Calculated properties

## MoSeTe, freestanding sheet, uniaxial strain ε_xx = -1.5%, x ∥ shortest lattice vector
HSE06@PBE results
calculated direct band gap: 1.903 eV

## Bi₂Te₂Se, freestanding sheet, in-plane strain: +0.75%, biaxial
DFT-r2SCAN results
calculated direct band gap: 1.408 eV